First-principles data

With RPBE//rev-vdW-DF2, we obtain for the surface step CCHCHCHCHCC* + O* → CCCHCHCHCC* + OH* on the (110) face of molybdenum (remark: not checked against measurements) a Δ$_r$E for separately adsorbed species of 0.94 eV.

Calculations on the reaction MoCp2H2 → MoH(C5H5)2* + H* (MoCp2H2 = bis(cyclopentadienyl)dihydridomolybdenum) on pristine Ru(0001) (1.01 nm² of surface per supercell) with optB88-vdW//r²SCAN+rVV10 (remark: not checked against measurements; a structure isn't fully relaxed) yield a reaction energy with the products still adsorbed, referenced to the separated reactants of -2.19 eV.